VTiBr₆ (P3̄1m), lattice fixed to that of HfVBr₆ by PET-OMat-S+D3(BJ) (machine-learned potential) => highest Gamma-point phonon wavenumber of the calculated cell 282.2 cm^-1
Nb₂GaLuO₈ (Cm) by r2SCAN => highest Gamma-point phonon wavenumber of the calculated cell 899.5 cm^-1, E_mix (ref. GaNbO₄ and LuNbO₄, both C2/m) 41.70 meV/atom
SnSeS (P2/m) by rVV10 => highest Gamma-point phonon wavenumber of the calculated cell 285.8 cm^-1, E_mix (ref. SnSe₂ and SnS₂, both R3̄m) 6.455 meV/atom
NaLiCl2 (Amm2) by r²SCAN+D3(BJ)-ATM => highest Gamma-point phonon wavenumber of the calculated cell 297.9 cm^-1
In₃Co₂Mn (P4/mmm) by SevenNet-l3i5 (machine-learned potential) (remark: doubtful: it relaxed to a cell whose proportions differ from the given one's by over 8%) => highest Gamma-point phonon wavenumber of the calculated cell 200.3 cm^-1
MnBaK₂Br₆ (P3̄m1) by r2SCAN => highest Gamma-point phonon wavenumber of the calculated cell 187.0 cm^-1, maximum atom-resolved spin moment 4.612 Bohr magnetons
RbSnBr3 (R-3c) by LDA => highest Gamma-point phonon wavenumber of the calculated cell 162.7 cm^-1
SnSi4Ge2C (Cm) by GFN1-xTB (tight binding) => highest Gamma-point phonon wavenumber of the calculated cell 620.7 cm^-1, E_mix (ref. SnSi₆C and SnGe₆C, both Cm) -96.23 meV/atom